We ran r2SCAN on BaSrSn2O4 [Pmm2] and found that its volume is 22.8 Å^3/atom.

We ran optB88-vdW on monoclinic LaHS2 (010) [P21/m] (slab thickness = 13.2 Å) and found that its valence band maximum below the vacuum level is 5.68 eV.